Calculated properties

Calculations on KGeVCl6 [C2, monoclinic] (magnetic configuration: parallel) with r2SCAN yield a magnetization M of 0.2 Bohr magnetons per atom.
With vdW-DF-C09, we obtain for TiPtSe4 [P2/m, monoclinic] a mean density of states in a window of roughly ±0.2 eV centred on E_F of 0.260 states/eV per atom.
Calculations on BiGaO3 [R-3c, rhombohedral] with PBEsol yield a volume per atom of 12 A^3/atom.
With LDA, we obtain for MoSn2S4Se2 [C2/m, monoclinic] (remark: doubtful: it includes the strain energy of another functional's geometry) a formation energy of -0.5 eV per atom.